Simulation summary

Q: What does HSE06 ΔSCF on r2SCAN+rVV10 geometries give for a surface Ta atom (bonded to 5 O, and to S of the adsorbate; 3.8 Å below the adsorbate-free surface's top heavy atom) beside intact adsorbed EtSH on am-Ta₂O₅ with a surface OH concentration of 4.7 per nm² (surface concentration Γ = 0.79 nm⁻²) (remark: its lab check passed, but had no case like this; one small patch, and a learned potential made the glass; the surface is metastable, as it has a lower form; its calibration, in a metal, may not carry over; less sure for a transition metal in a compound)?
A: The Ta 4f7/2 binding energy (referenced to the vacuum level of the adsorbate-free surface, calibrated to one measured line) is 30.81 eV.

Task: estimate the RPBE ΔSCF on r2SCAN+rVV10 geometries result for a surface Ta atom (bonded to H and 10 Ta; level with the adsorbate-free surface's top heavy atom) beside the adsorbed product of the step Hf(NMe2)4 → Hf(NMe2)3* + NMe2* on clean (110) surface of tantalum (surface concentration Γ = 0.81 nm⁻²) (remark: its lab check passed, but had no case like this; the product may have lower forms).
Answer: Ta 4f7/2 binding energy (referenced to the Fermi level, calibrated to one measured line) 21.89 eV and ΔE_B(Ta 4f7/2) relative to the substrate line 0.32 eV

Task: estimate the RPBE ΔSCF on r2SCAN+rVV10 geometries result for a surface Ta atom (bonded to 5 N, and to N of the adsorbate; 0.5 Å below the adsorbate-free surface's top heavy atom; one of 3 alike) beside intact adsorbed Zr(NEtMe)4 on TaN(100) (cubic, clean, distorted) (surface concentration Γ = 0.65 nm⁻²) (remark: its lab check passed, but had no case like this; the thin slab distorts; the surface is metastable, as it has a lower form; the slab is probably too thin, so it may be 0.4 eV off; its calibration, in a metal, may not carry over).
Answer: Ta 4f7/2 binding energy (referenced to the Fermi level, calibrated to one measured line) 23.82 eV

Task: estimate the r2SCAN ΔSCF on r2SCAN+rVV10 geometries result for a Ta atom (in Cl4Ta; bonded to 4 Cl, and to 4 Cu of the surface) of the adsorbed product of the step TaCl5 → TaCl4* + Cl* on clean (111) surface of copper (surface concentration Γ = 1.14 nm⁻²) (remark: its lab check passed, but had no case like this; its calibration, in a metal, may not carry over; the product may have lower forms; less sure for a transition metal in a compound).
Answer: Ta 4f7/2 binding energy (referenced to the Fermi level, calibrated to one measured line) 24.39 eV